- Ge21Sb23Te56 glass: r2SCAN+rVV10 (remark: a learned potential made the glass; its conductivities tend to be high) Cahill-Watson-Pohl minimum thermal conductivity at T = 300 K 0.26 W/(m K), high-temperature limit of the Cahill-Pohl minimum thermal conductivity 0.26 W/(m K), longitudinal wave velocity 2.35 km/s, S-wave velocity 1.26 km/s
- amorphous Ga61In15Zn13Si11 oxide: r2SCAN (remark: a learned potential made the glass) static dielectric constant ε_0 10.626
- (SiO2)0.8(TiO2)0.2 glass: r2SCAN+rVV10 (remark: a learned potential made the glass; the cells have voids; this method failed its lab check; its conductivities tend to be low) vibrational thermal conductivity at 100 K in the Allen–Feldman model 0.474 W/(m K), vibrational thermal conductivity at 150 K in the Allen–Feldman model 0.647 W/(m K), vibrational thermal conductivity at 200 K in the Allen–Feldman model 0.765 W/(m K), vibrational thermal conductivity at 250 K in the Allen–Feldman model 0.850 W/(m K), vibrational thermal conductivity at 400 K in the Allen–Feldman model 1.00 W/(m K), vibrational thermal conductivity at 500 K in the Allen–Feldman model 1.06 W/(m K)
- amorphous Si51Ca49 oxide: r2SCAN with HSE06's shift (remark: a learned potential made the glass) calculated Tauc band gap 6.295 eV, real part of the refractive index at 633 nm 1.644